First-principles data

bare (110) face of tungsten, reaction HfCp2Me2 → Hf(C5H5)2Me* + Me* (HfCp2Me2 = bis(cyclopentadienyl)dimethylhafnium) at a full inhibitor layer of pyridine (bound by pyridine → C5H4N* + ½ H2; 4.7 per nm²), less one molecule per cell,, 1.48 nm² supercell
functional: r²SCAN+rVV10
remark: an unconfirmed saddle
Bader atomic charge of the W atom taking part in the reaction, at the transition state: 0.55 e
Bader atomic charge of the Hf atom taking part in the reaction, at the transition state: 2.04 e
Bader atomic charge of the C atom taking part in the reaction, at the transition state: -0.36 e